Computed values

Task: estimate the PBEsol on r²SCAN geometries result for the coherent twin interface on the (111) plane in BAs (F-43m, #216) (rotation-type twin, normal tensile strain ε$_⊥$ = 3%, enthalpy at the fixed stress of that strain).
Answer: potential energy offset for electrons across the fault, cation-face side minus anion-face side -0.016 eV

Task: estimate the HSE06 on r²SCAN geometries result for the (0001) double Shockley stacking fault (6,2) in SiC (P6$_3$mc, #186) (4H stacking, Zhdanov indices ordered towards the Si-face side).
Answer: potential energy offset for electrons across the fault, cation-face side minus anion-face side -0.260 eV

Task: estimate the HSE06 on r²SCAN geometries result for the intrinsic stacking fault (ISF) on (111) in AlN (F-43m, #216).
Answer: potential energy offset for electrons across the fault, cation-face side minus anion-face side 0.497 eV

Task: estimate the PBEsol on r²SCAN geometries result for the twin lamella three spacings thick on (111) in ZnTe (F-43m) (both faces together).
Answer: potential energy offset for electrons across the fault, cation-face side minus anion-face side -0.021 eV